First-principles data

compound & case & theory & remark & E$_{f}$ + E$_{m}$ (lowest formation energy, long-range migration barrier), q = +2 [eV] \\
\hline
O vacancy in low-density a-InGaZnO$_{4}$ (density 5.53 g/cm³) & 168-atom supercell, sample 8, E$_{F}$ at the CBM, referenced to ½O$_{2}$ & DD-PBE0 & a learned potential made the glass; not checked against measurements & 5.03 \\
oxygen vacancy in 1:1:2 amorphous In-Ga-Zn oxide (In:Ga:Zn cation ratio) & 162-atom supercell, sample 6, E$_{F}$ at the CBM, referenced to ½O$_{2}$ & HSE06 & a learned potential made the glass; not checked against measurements & 3.80 \\
oxygen vacancy in amorphous mixed In–Zn oxide, metal ratio In:Zn = 5:1 & 174-atom supercell, sample 7, E$_{F}$ at the CBM, referenced to ½O$_{2}$ & DD-PBE0 & a learned potential made the glass; not checked against measurements; the highest saddle's energy is only estimated; corrected for the glass's own relaxation & 2.27 \\